First-principles data

Formula	Symmetry	Method	Remark	Result	experiment
defect chalcopyrite cadmium gallium selenide	-	HSE06@PBE	-	calculated E_gap 2.3 eV	band gap = 2.43 eV (defect chalcopyrite, 298 K)
ScInAlN3 (scandium indium aluminum nitride)	C2/m	PET-OMat-S+D3(BJ) (machine-learned potential)	without LO-TO splitting	top zone-centre optical mode 659 1/cm	-